Relaxed structures from a DFT study of Zr on Pt's site at the top of the slip by 1/6[11-2] on (111) in Pt (Fm-3m)

They can include metastable forms and reference structures, such as a clean host or a free molecule. Learned potentials proposed many of the starting structures, and made any amorphous part.

A guest at one site (Pt119Zr), relaxed in r2SCAN with the slip held:
120
Lattice="8.3613 -4.8274 0 0 9.6548 0 -0.1672 1.5126 22.8473" pbc="T T T"
Pt 5.573 -1.609 1.086
Pt 1.395 0.805 1.095
Pt 4.179 0.805 1.096
Pt 6.967 0.805 1.086
Pt 0.003 3.217 1.091
Pt 2.787 3.216 1.1
Pt 5.57 3.216 1.091
Pt 1.394 5.632 1.087
Pt 4.18 5.631 1.088
Pt 6.968 5.632 1.085
Pt 0.001 8.046 1.084
Pt 2.787 8.049 1.086
Pt 6.982 -0.812 3.349
Pt 6.953 4.016 3.347
Pt 2.787 6.452 3.348
Pt 4.184 -0.801 3.368
Pt 0.004 1.605 3.366
Pt 2.788 1.608 3.387
Pt 5.571 1.603 3.369
Pt 1.399 4.024 3.37
Pt 4.174 4.022 3.371
Pt 0 6.438 3.356
Pt 5.574 6.436 3.357
Pt 1.391 8.855 3.365
Pt 6.97 -2.414 5.628
Pt 5.585 -0.006 5.623
Pt 6.965 2.414 5.629
Pt 0.002 4.829 5.631
Pt 2.787 4.838 5.626
Pt 5.572 4.826 5.631
Pt 1.394 7.243 5.628
Pt 4.182 7.241 5.631
Pt -0.011 9.65 5.617
Pt 2.788 0 5.661
Pt 1.395 2.414 5.663
Pt 4.178 2.411 5.667
Pt 5.564 -1.602 7.9
Pt 1.401 0.808 7.943
Pt 6.957 0.815 7.899
Pt -0.011 3.228 7.909
Pt 5.584 3.225 7.911
Pt 1.393 5.619 7.901
Pt 4.184 5.617 7.901
Pt 6.976 5.642 7.895
Pt 0.011 8.049 7.894
Pt 2.789 8.029 7.908
Pt 4.171 0.809 7.951
Pt 2.787 3.206 7.952
Pt 4.183 -0.797 10.217
Pt 6.97 -0.797 10.201
Pt -0.012 1.611 10.204
Pt 5.576 1.615 10.217
Pt 1.4 4.021 10.222
Pt 4.185 4.019 10.22
Pt 6.972 4.024 10.192
Pt 0.008 6.43 10.189
Pt 2.795 6.435 10.202
Pt 5.57 6.445 10.19
Pt 1.392 8.841 10.201
Zr 2.768 1.6 10.271
Pt 5.409 -1.726 12.546
Pt 8.196 -1.715 12.547
Pt 1.221 0.704 12.529
Pt 8.183 3.117 12.532
Pt 1.209 5.547 12.548
Pt 6.792 5.528 12.533
Pt 2.612 7.955 12.545
Pt 4.054 0.69 12.552
Pt 6.811 0.696 12.551
Pt 5.402 3.12 12.554
Pt 2.625 3.167 12.554
Pt 4.008 5.551 12.552
Pt 8.198 -3.309 14.844
Pt 6.794 -0.899 14.849
Pt 2.622 1.513 14.838
Pt 6.808 3.931 14.842
Pt 2.618 6.333 14.85
Pt 1.232 8.753 14.843
Pt 4.009 -0.914 14.86
Pt 5.407 1.519 14.859
Pt 8.191 1.519 14.852
Pt 1.214 3.929 14.863
Pt 4.018 3.924 14.861
Pt 5.411 6.334 14.853
Pt 6.799 -2.507 17.12
Pt 2.621 -0.098 17.115
Pt 5.403 -0.097 17.119
Pt 8.185 -0.091 17.128
Pt 1.225 2.319 17.118
Pt 4.011 2.316 17.122
Pt 6.803 2.324 17.122
Pt 2.618 4.728 17.124
Pt 5.415 4.73 17.124
Pt 8.201 4.734 17.108
Pt 1.228 7.141 17.119
Pt 4.014 7.133 17.126
Pt 5.406 -1.705 19.389
Pt 8.194 -1.705 19.392
Pt 1.228 0.709 19.385
Pt 4.011 0.708 19.388
Pt 6.797 0.71 19.391
Pt 2.619 3.121 19.396
Pt 5.406 3.122 19.393
Pt 8.196 3.124 19.385
Pt 1.226 5.534 19.395
Pt 4.014 5.532 19.395
Pt 6.804 5.536 19.387
Pt 2.62 7.947 19.388
Pt 8.194 -3.315 21.66
Pt 4.014 -0.902 21.658
Pt 6.801 -0.901 21.662
Pt 2.62 1.511 21.667
Pt 5.407 1.512 21.662
Pt 8.194 1.514 21.662
Pt 1.226 3.927 21.67
Pt 4.014 3.927 21.67
Pt 6.8 3.927 21.66
Pt 2.62 6.34 21.666
Pt 5.407 6.34 21.662
Pt 1.225 8.754 21.656

A guest at one site (Pt119Zr), relaxed in r2SCAN with the slip held:
120
Lattice="8.3613 -4.8274 0 0 9.6548 0 -0.1672 1.5126 22.8473" pbc="T T T"
Pt 5.588 -1.616 1.072
Pt 1.394 0.803 1.109
Pt 4.179 0.8 1.09
Pt 6.968 0.805 1.082
Pt 0.006 3.218 1.092
Pt 2.782 3.218 1.092
Pt 5.56 3.211 1.072
Pt 1.394 5.647 1.073
Pt 4.18 5.633 1.083
Pt 6.97 5.628 1.091
Pt -0.003 8.051 1.09
Pt 2.79 8.05 1.09
Pt 4.195 -0.813 3.347
Pt 1.393 4.038 3.349
Pt 6.954 4.016 3.347
Pt 6.97 -0.804 3.358
Pt 0.001 1.609 3.386
Pt 2.787 1.609 3.386
Pt 5.573 1.607 3.358
Pt 4.178 4.024 3.358
Pt -0.002 6.439 3.357
Pt 2.788 6.438 3.358
Pt 5.575 6.435 3.359
Pt 1.394 8.85 3.386
Pt 6.952 -2.404 5.638
Pt 5.56 0.01 5.634
Pt 4.196 2.423 5.637
Pt 6.985 2.421 5.632
Pt -0.004 4.812 5.633
Pt 2.79 4.81 5.634
Pt 5.589 4.837 5.634
Pt 1.394 7.222 5.637
Pt 4.165 7.245 5.633
Pt 2.778 0.005 5.664
Pt 1.392 2.403 5.666
Pt 0.011 9.662 5.665
Pt 5.564 -1.603 7.901
Pt 4.171 0.809 7.913
Pt 6.968 0.804 7.891
Pt -0.002 3.21 7.917
Pt 2.786 3.209 7.915
Pt 5.582 3.223 7.898
Pt 1.394 5.621 7.9
Pt 4.181 5.632 7.891
Pt 6.977 5.638 7.914
Pt 0.009 8.05 7.912
Pt 2.778 8.048 7.914
Zr 1.398 0.806 7.982
Pt 4.178 -0.801 10.216
Pt 6.966 -0.806 10.205
Pt -0.03 1.61 10.229
Pt 2.832 1.636 10.227
Pt 5.594 1.608 10.194
Pt 1.395 4.019 10.219
Pt 4.189 4.04 10.197
Pt 6.962 4.019 10.214
Pt -0.004 6.422 10.2
Pt 2.785 6.435 10.204
Pt 5.559 6.44 10.199
Pt 1.379 8.826 10.227
Pt 5.417 -1.709 12.547
Pt 1.224 0.707 12.549
Pt 6.797 0.714 12.545
Pt 5.397 3.116 12.538
Pt 1.228 5.546 12.549
Pt 4.016 5.528 12.546
Pt 8.196 -1.684 12.569
Pt 4.011 0.697 12.561
Pt 2.608 3.125 12.564
Pt 8.191 3.121 12.554
Pt 6.798 5.533 12.555
Pt 2.64 7.94 12.566
Pt 5.403 1.513 14.846
Pt 8.194 1.515 14.848
Pt 4.013 3.924 14.848
Pt 6.797 3.925 14.848
Pt 5.41 6.339 14.848
Pt 1.227 8.753 14.848
Pt 8.195 -3.314 14.851
Pt 4.018 -0.903 14.859
Pt 6.8 -0.899 14.854
Pt 2.616 1.511 14.852
Pt 1.226 3.932 14.864
Pt 2.623 6.338 14.852
Pt 6.803 -2.51 17.12
Pt 2.618 -0.096 17.117
Pt 5.407 -0.097 17.117
Pt 8.194 -0.094 17.122
Pt 1.225 2.318 17.124
Pt 4.011 2.317 17.118
Pt 6.798 2.317 17.111
Pt 2.621 4.732 17.121
Pt 5.408 4.729 17.114
Pt 8.194 4.731 17.115
Pt 1.227 7.145 17.116
Pt 4.017 7.142 17.116
Pt 5.407 -1.705 19.385
Pt 8.193 -1.706 19.395
Pt 1.226 0.708 19.391
Pt 4.013 0.708 19.386
Pt 6.8 0.709 19.384
Pt 2.621 3.122 19.393
Pt 5.408 3.122 19.383
Pt 8.194 3.121 19.382
Pt 1.227 5.535 19.389
Pt 4.015 5.535 19.384
Pt 6.801 5.535 19.386
Pt 2.619 7.949 19.383
Pt 8.195 -3.314 21.667
Pt 4.012 -0.901 21.655
Pt 6.803 -0.902 21.661
Pt 2.619 1.513 21.666
Pt 5.407 1.514 21.655
Pt 8.194 1.512 21.656
Pt 1.227 3.924 21.668
Pt 4.012 3.926 21.659
Pt 6.802 3.927 21.654
Pt 2.621 6.339 21.656
Pt 5.407 6.341 21.657
Pt 1.226 8.756 21.658

A guest at one site (Pt119Zr), relaxed in r2SCAN with the slip held:
120
Lattice="8.3613 -4.8274 0 0 9.6548 0 -0.1672 1.5126 22.8473" pbc="T T T"
Pt 5.576 -1.612 1.085
Pt 1.394 0.803 1.099
Pt 4.2 0.794 1.067
Pt 6.972 0.805 1.085
Pt 0 3.218 1.1
Pt 2.788 3.218 1.101
Pt 5.572 3.215 1.085
Pt 4.176 5.633 1.085
Pt 6.948 5.622 1.068
Pt 1.394 5.654 1.07
Pt -0.003 8.049 1.084
Pt 2.789 8.049 1.083
Pt 4.171 -0.802 3.365
Pt 6.956 -0.797 3.365
Pt 0.003 1.611 3.372
Pt 2.784 1.611 3.372
Pt 5.566 1.616 3.366
Pt 1.394 4.019 3.374
Pt 4.193 4.031 3.366
Pt 6.977 4.026 3.366
Pt -0.003 6.427 3.366
Pt 2.79 6.427 3.366
Pt 5.582 6.443 3.367
Pt 1.393 8.835 3.364
Pt 6.976 -2.414 5.641
Pt 2.783 0.007 5.64
Pt 5.574 0 5.641
Zr 1.394 2.414 5.649
Pt 4.172 2.414 5.641
Pt 6.967 2.413 5.641
Pt 0.004 4.82 5.643
Pt 2.783 4.821 5.643
Pt 5.574 4.828 5.642
Pt 1.393 7.241 5.641
Pt 4.181 7.242 5.642
Pt 0.004 9.661 5.64
Pt 5.582 -1.616 7.913
Pt 1.396 0.806 7.907
Pt 4.193 0.797 7.912
Pt 6.976 0.803 7.913
Pt 0.003 3.219 7.911
Pt 2.783 3.216 7.912
Pt 5.566 3.211 7.913
Pt 1.393 5.647 7.915
Pt 4.17 5.629 7.914
Pt 6.956 5.625 7.912
Pt -0.003 8.054 7.913
Pt 2.79 8.054 7.912
Pt 4.158 -0.806 10.218
Pt 6.929 -0.789 10.238
Pt 0.004 1.612 10.199
Pt 2.788 1.613 10.201
Pt 5.565 1.62 10.219
Pt 1.397 4.023 10.205
Pt 4.224 4.047 10.236
Pt 6.987 4.024 10.215
Pt -0.01 6.418 10.221
Pt 2.792 6.422 10.221
Pt 5.585 6.451 10.216
Pt 1.388 8.811 10.236
Pt 8.194 -1.706 12.544
Pt 1.229 0.708 12.541
Pt 4.012 0.71 12.546
Pt 2.619 3.12 12.543
Pt 6.803 5.538 12.546
Pt 5.405 -1.705 12.559
Pt 6.799 0.714 12.566
Pt 5.407 3.123 12.562
Pt 8.194 3.121 12.559
Pt 1.225 5.532 12.553
Pt 4.012 5.534 12.565
Pt 2.624 7.944 12.565
Pt 8.195 -3.315 14.844
Pt 2.619 1.512 14.844
Pt 1.226 3.927 14.85
Pt 6.797 3.927 14.849
Pt 1.226 8.758 14.849
Pt 4.018 -0.901 14.85
Pt 6.807 -0.904 14.852
Pt 5.407 1.51 14.852
Pt 8.196 1.515 14.855
Pt 4.006 3.924 14.853
Pt 2.618 6.342 14.856
Pt 5.407 6.338 14.851
Pt 6.802 -2.511 17.114
Pt 2.62 -0.097 17.111
Pt 5.408 -0.097 17.113
Pt 8.194 -0.096 17.121
Pt 1.226 2.317 17.114
Pt 4.012 2.316 17.113
Pt 6.8 2.318 17.116
Pt 2.62 4.732 17.12
Pt 5.406 4.73 17.114
Pt 8.194 4.731 17.11
Pt 1.226 7.146 17.117
Pt 4.014 7.144 17.116
Pt 5.407 -1.705 19.381
Pt 8.195 -1.705 19.388
Pt 1.226 0.712 19.381
Pt 4.012 0.708 19.379
Pt 6.802 0.706 19.385
Pt 2.619 3.122 19.388
Pt 5.406 3.122 19.381
Pt 8.194 3.122 19.381
Pt 1.226 5.534 19.389
Pt 4.012 5.534 19.385
Pt 6.802 5.535 19.38
Pt 2.62 7.949 19.381
Pt 5.421 1.504 21.643
Pt 5.393 6.332 21.643
Pt 1.226 8.77 21.642
Pt 8.19 -3.311 21.658
Pt 4.013 -0.901 21.654
Pt 6.802 -0.906 21.66
Pt 2.624 1.516 21.658
Pt 8.2 1.514 21.66
Pt 1.226 3.925 21.672
Pt 4.012 3.922 21.659
Pt 6.801 3.927 21.654
Pt 2.614 6.341 21.66

A guest at one site (Pt119Zr), relaxed in r2SCAN with the slip held:
120
Lattice="8.3613 -4.8274 0 0 9.6548 0 -0.1672 1.5126 22.8473" pbc="T T T"
Pt 5.565 -1.607 1.09
Pt 8.349 -1.602 1.089
Pt 1.396 0.806 1.095
Pt 4.179 0.806 1.095
Pt 6.961 0.811 1.09
Pt 2.787 3.217 1.097
Pt 5.587 3.226 1.089
Pt 1.39 5.623 1.091
Pt 4.183 5.623 1.091
Pt 6.975 5.639 1.09
Pt 0.009 8.048 1.09
Pt 2.787 8.03 1.088
Pt 4.178 -0.799 3.367
Pt 6.969 -0.805 3.369
Pt 0.008 1.609 3.369
Zr 2.787 1.608 3.363
Pt 5.566 1.608 3.368
Pt 1.398 4.018 3.37
Pt 4.176 4.018 3.37
Pt 6.966 4.023 3.369
Pt -0.001 6.437 3.37
Pt 2.787 6.438 3.371
Pt 5.575 6.437 3.37
Pt 1.396 8.856 3.368
Pt 6.978 -2.42 5.645
Pt 2.787 0.003 5.634
Pt 5.588 -0.008 5.645
Pt 1.398 2.411 5.635
Pt 4.176 2.411 5.634
Pt 6.958 2.406 5.644
Pt 0.011 4.824 5.646
Pt 2.787 4.843 5.647
Pt 5.563 4.825 5.646
Pt 1.39 7.252 5.645
Pt 4.184 7.252 5.645
Pt -0.014 9.647 5.645
Pt 5.573 -1.61 7.918
Pt 1.393 0.803 7.902
Pt 4.182 0.804 7.902
Pt 6.967 0.807 7.918
Pt -0.015 3.228 7.936
Pt 2.787 3.22 7.904
Pt 5.588 3.227 7.934
Pt 1.392 5.631 7.92
Pt 4.182 5.631 7.92
Pt 6.968 5.634 7.918
Pt 0.001 8.045 7.917
Pt 2.787 8.026 7.934
Pt 4.171 -0.808 10.213
Pt 6.947 -0.793 10.232
Pt 0.002 1.617 10.214
Pt 2.787 1.61 10.199
Pt 5.573 1.618 10.214
Pt 1.386 4.017 10.217
Pt 4.189 4.018 10.217
Pt 6.988 4.033 10.23
Pt 0.001 6.436 10.217
Pt 2.788 6.414 10.233
Pt 5.575 6.436 10.216
Pt 1.401 8.847 10.213
Pt 5.408 -1.705 12.55
Pt 1.227 0.708 12.544
Pt 4.014 0.708 12.543
Pt 2.621 3.121 12.548
Pt 8.197 -1.707 12.555
Pt 6.801 0.708 12.554
Pt 5.405 3.122 12.555
Pt 8.193 3.122 12.552
Pt 1.226 5.535 12.555
Pt 4.012 5.535 12.558
Pt 6.798 5.537 12.553
Pt 2.62 7.95 12.553
Pt 8.196 -3.316 14.847
Pt 4.014 -0.901 14.843
Pt 6.802 -0.902 14.846
Pt 2.62 1.512 14.847
Pt 5.406 1.511 14.846
Pt 8.193 1.514 14.846
Pt 6.799 3.926 14.847
Pt 5.407 6.34 14.846
Pt 1.226 8.755 14.844
Pt 1.227 3.926 14.851
Pt 4.012 3.926 14.852
Pt 2.619 6.341 14.85
Pt 6.801 -2.51 17.109
Pt 2.62 -0.093 17.109
Pt 5.406 -0.098 17.108
Pt 8.196 -0.098 17.112
Pt 1.227 2.318 17.116
Pt 4.013 2.318 17.116
Pt 6.8 2.317 17.109
Pt 2.62 4.73 17.116
Pt 5.405 4.73 17.112
Pt 8.195 4.73 17.108
Pt 1.226 7.145 17.109
Pt 4.014 7.144 17.109
Pt 5.406 -1.706 19.379
Pt 8.195 -1.71 19.384
Pt 1.223 0.713 19.383
Pt 4.017 0.712 19.382
Pt 6.814 0.7 19.367
Pt 2.62 3.122 19.395
Pt 5.406 3.117 19.384
Pt 8.194 3.122 19.379
Pt 1.231 5.537 19.384
Pt 4.008 5.536 19.384
Pt 6.787 5.527 19.367
Pt 2.62 7.965 19.367
Pt 8.176 -3.325 21.639
Pt 5.426 1.502 21.638
Pt 2.62 6.361 21.639
Pt 4.016 -0.898 21.654
Pt 6.803 -0.904 21.655
Pt 2.62 1.51 21.669
Pt 8.198 1.514 21.655
Pt 1.226 3.926 21.67
Pt 4.014 3.926 21.67
Pt 6.798 3.923 21.655
Pt 5.403 6.341 21.655
Pt 1.223 8.756 21.654

A guest at one site (Pt119Zr), relaxed in r2SCAN with the slip held:
120
Lattice="8.3613 -4.8274 0 0 9.6548 0 -0.1672 1.5126 22.8473" pbc="T T T"
Pt 5.575 -1.61 1.093
Zr 1.394 0.807 1.091
Pt 4.173 0.804 1.092
Pt 6.967 0.804 1.093
Pt 0.004 3.212 1.095
Pt 2.783 3.213 1.094
Pt 5.574 3.218 1.093
Pt 1.394 5.632 1.094
Pt 4.181 5.632 1.094
Pt 6.975 5.631 1.093
Pt 0.003 8.051 1.092
Pt 2.783 8.051 1.092
Pt 4.193 -0.812 3.373
Pt 6.978 -0.807 3.372
Pt 0.003 1.606 3.364
Pt 2.784 1.606 3.364
Pt 5.566 1.603 3.371
Pt 1.394 4.038 3.374
Pt 4.171 4.021 3.372
Pt 6.955 4.015 3.373
Pt -0.003 6.446 3.372
Pt 2.791 6.447 3.372
Pt 5.583 6.43 3.372
Pt 1.393 8.852 3.363
Pt 2.787 -0.001 5.635
Pt 5.573 0.003 5.649
Pt 1.393 2.414 5.636
Pt 6.969 2.413 5.649
Pt 5.576 4.831 5.649
Pt 4.179 7.241 5.65
Pt 0 9.654 5.635
Pt 6.952 -2.404 5.666
Pt 4.196 2.424 5.665
Pt -0.002 4.825 5.651
Pt 2.789 4.825 5.65
Pt 1.394 7.221 5.665
Pt 5.56 -1.601 7.93
Pt 1.394 0.806 7.905
Pt 4.178 0.809 7.914
Pt 6.968 0.804 7.918
Pt -0.004 3.214 7.916
Pt 2.791 3.214 7.916
Pt 5.588 3.227 7.929
Pt 1.393 5.616 7.93
Pt 4.181 5.632 7.918
Pt 6.97 5.637 7.914
Pt 0.006 8.044 7.913
Pt 2.782 8.044 7.913
Pt 4.178 -0.803 10.212
Pt 6.967 -0.806 10.218
Pt 0 1.609 10.213
Pt 2.788 1.611 10.212
Pt 5.576 1.608 10.214
Pt 1.395 4.021 10.217
Pt 4.182 4.023 10.217
Pt 6.969 4.022 10.212
Pt 0 6.435 10.215
Pt 2.786 6.436 10.214
Pt 5.573 6.436 10.215
Pt 1.393 8.853 10.21
Pt 5.409 -1.706 12.547
Pt 4.014 0.707 12.544
Pt 6.802 0.709 12.548
Pt 5.406 3.122 12.547
Pt 8.194 3.123 12.544
Pt 1.227 5.536 12.55
Pt 4.013 5.536 12.548
Pt 6.799 5.535 12.546
Pt 2.621 7.95 12.543
Pt 8.195 -1.706 12.552
Pt 1.226 0.706 12.55
Pt 2.619 3.121 12.551
Pt 8.196 -3.315 14.847
Pt 4.013 -0.901 14.839
Pt 6.804 -0.903 14.843
Pt 2.619 1.512 14.847
Pt 5.406 1.513 14.84
Pt 8.193 1.513 14.841
Pt 1.226 3.925 14.849
Pt 4.009 3.924 14.842
Pt 6.801 3.926 14.84
Pt 2.621 6.341 14.841
Pt 5.408 6.34 14.841
Pt 1.227 8.757 14.841
Pt 6.802 -2.515 17.111
Pt 2.623 -0.092 17.111
Pt 5.42 -0.105 17.094
Pt 8.199 -0.095 17.112
Pt 1.226 2.318 17.123
Pt 4.012 2.312 17.11
Pt 6.8 2.317 17.106
Pt 2.615 4.732 17.111
Pt 5.394 4.722 17.094
Pt 8.191 4.735 17.111
Pt 4.013 7.144 17.106
Pt 1.226 7.161 17.094
Pt 5.408 -1.709 19.379
Pt 8.193 -1.705 19.394
Pt 1.226 0.707 19.394
Pt 4.031 0.698 19.362
Pt 6.803 0.708 19.379
Pt 2.621 3.122 19.394
Pt 5.406 3.119 19.379
Pt 8.192 3.124 19.379
Pt 4.011 5.536 19.379
Pt 6.783 5.525 19.363
Pt 1.226 5.556 19.363
Pt 2.622 7.951 19.379
Pt 8.196 -3.314 21.668
Pt 4.005 -0.898 21.66
Pt 6.789 -0.893 21.66
Pt 2.618 1.513 21.668
Pt 5.4 1.52 21.66
Pt 8.191 1.503 21.661
Pt 1.226 3.923 21.668
Pt 4.025 3.934 21.659
Pt 6.809 3.929 21.66
Pt 2.623 6.331 21.66
Pt 5.414 6.347 21.66
Pt 1.226 8.738 21.659
